First-principles data

| crystal | case | theory | remark | result |
|---|---|---|---|---|
| polar o-phase (Pca21) ZrO2 (110) film with 8 layers of metal ions and vacuum on both sides | polar axis c, with 1 HCl taken up on each face per 37 Å² cell | one-shot HSE06 on r²SCAN+rVV10 orbitals and geometries | this method missed its lab check; sensitive to the arrangement of H; the k-mesh can miss a band edge | ionization energy from the bulk VBM averaged over both surfaces 8.79 eV |
| vacuum-separated HfO2 (010) slab containing 6 cation layers and constructed from the monoclinic structure (space group P21/c) | with 2 × (O replaced by NH) on each face per 26 Å² cell | HSE06 on r²SCAN+rVV10 geometries | this method missed its lab check; sensitive to the arrangement of H; the k-mesh can miss a band edge | ionization energy from the bulk VBM averaged over both surfaces 6.44 eV |
| isolated slab with 8 metal-atom layers built from bulk P42/nmc Hf0.5Zr0.5O2 in the (112) orientation | indexed on a 3.6 × 3.6 × 5.2 Å cell, Hf and Zr in alternate planes, with 1 × (O added as a peroxide) on each face per 37 Å² cell | HSE06 on r²SCAN+rVV10 geometries | not checked against measurements; the k-mesh can miss a band edge | ionisation potential averaged over the two faces 7.65 eV; E_vac − E_CBM averaged over both faces 2.31 eV; calculated band-gap energy (counting any surface states) 5.34 eV |